DFT results

Calculations on SrFeF4 [No. 140] with r²SCAN+U yield a volume of 15 Å³/atom.